DFT results

At the r2SCAN+rVV10 level, BiWSe<sub>2</sub> (P-6m2, no. 187) shows a total magnetic moment per atom of 0.00 Bohr magnetons per atom. According to r2SCAN, Lu<sub>2</sub>Ta<sub>3</sub>N<sub>4</sub> (I4/mmm, no. 139) has a total magnetic moment per atom of 0.00 Bohr magnetons per atom.